Within optB88-vdW, InAsSSe3 [P1] (remark: without LO-TO splitting) is found to have a highest zone-center phonon of 349 cm⁻¹.
trigonal CMo<sub>2</sub> [P-3m1] ((10-10) biaxial strain, ε = +1.5%) was studied in PET-OMAD-S (machine-learned potential) (remark: without LO-TO splitting), where its highest zone-center phonon equals 639 cm⁻¹.